DFT results

- ordered Ge0.8Si0.2 (001) surface (#141), 14.0 Å thick hydrogen-passivated film: HSE ionization potential 4.9 eV
- RbIrTe2 (11-20) surface (#166), 10.3-Å-thick slab: SCAN ionization potential 3.4 eV
- LiNbO2 (R3m), (11-20) surface, 8.7 Å film: HSE ionization potential 3.4 eV
- Cd5S3SeTe (010) surface (#44), 6.4-Å-thick slab: GGA-PBEsol ionization potential 5.2 eV
- CaAg2GeF8 (010) surface (#65), 11.4-Å-thick slab: PBEsol+D3 ionization potential 6.3 eV
- ordered In0.5Ga0.5As (110) surface (#122), 12.5-Å-thick slab: HSEsol ionization potential 5.3 eV
- Ca3W2N6, (101) slab, ≈8-Å-thick layer, indices in the ordered crystal's lattice basis: HSE (remark: doubtful: this k-mesh is coarse for a metal) ionization potential 4.8 eV
- ScBiTe3, ultrathin sheet: HSE (remark: doubtful) ionization potential 6.4 eV
- YSc4AlN6 (C2/m), (100) surface, 9.5 Å film: GGA-PBEsol ionization potential 3.2 eV
- Pb2CdS2Se (P1), (010) surface, 4.2 Å film: GAM ionization potential 5.0 eV
- lanthanum vanadate (001) surface (#88), 11.9-Å-thick slab: HISS ionization potential 8.5 eV
- scandium(III) selenide (#164), ultrathin sheet, 3 monolayers: rev-vdW-DF2 ionization potential 6.4 eV
- Cs2SrZn2Se4 (010) surface (#12), 6.3-Å-thick slab: WC ionization potential 3.5 eV
- Ge6SnSe8, neutral V_Se center (next to 2 Ge and 1 Sn) in a sheet, 30-atom simulation cell: GGA-PBEsol ionization potential 5.3 eV
- MgBe2N2 (10-11) surface (#164), 13.6-Å-thick slab: HISS ionization potential 5.0 eV
- KF (Pm-3m), (110) surface, 13.5 Å film: WC ionization potential 5.2 eV [measured: KF (Fm-3m): ionisation energy = 10.44 eV (photoelectric threshold)]
- In6Ga2TeSe7, neutral Te_Ga center (next to 1 In, 1 Se and 2 Te) in a sheet, 32-atom simulation cell: HSE ionization potential 5.9 eV
- SnGeBi4Te8 (#10), ultrathin sheet, 2 monolayers: DFT-LDA ionization potential 5.1 eV
- arsenopyrite-type FeAsSe (100) surface, 10.7-Å-thick slab: HISS ionization potential 5.7 eV
- Hg3SSe2 (Cc), (010) surface, 6.4 Å film: HSE ionization potential 5.8 eV
- InAl4AsSb4 (11-20) surface (#160), 4.3-Å-thick slab: GGA-PBEsol ionization potential 5.2 eV
- BeZn2Se2Te (11-20) surface (#156), 9.9-Å-thick slab: HSE12s ionization potential 6.2 eV
- Rb2TeAt6 (101) surface (#87), 13.5-Å-thick slab: GGA-PBEsol ionization potential 5.4 eV
- ordered Hg0.8Zn0.2S (100) surface (#119), 4.1-Å-thick slab: DFT-LDA ionization potential 5.7 eV